Within r2SCAN meta-GGA, rutile TiO2 [P42/mnm] (remark: doubtful: it includes the strain energy of another functional's geometry) is found to have an energy relative to the anatase structure of 11.08 meV/atom.

fluorite-type SiO<sub>2</sub> was studied in rigid-ion Morse (force field), where its energy relative to the anatase structure equals 935.5 meV/atom.